DFT results

- intermetallic HoPtBi in P4₂/mmc: DFT-PBEsol cell volume per atom 25.5 Å^3/atom
- Li₂TiF₆ (lithium titanium fluoride) in P4₂/mnm, under biaxial strain of -4.5% in the (001) plane: DFT-PBE theoretical direct band gap 4.580 eV